rev-vdW-DF2 gives conversion of the ring species cyclo[C(CHCH₂)CHCHCHCHCH]* to cyclo[C(CHCH)CHCHCHCHCH]* with release of H* onto Mo(110) (remark: not checked against measurements) a reaction energy (each species adsorbed separately) of -0.29 eV.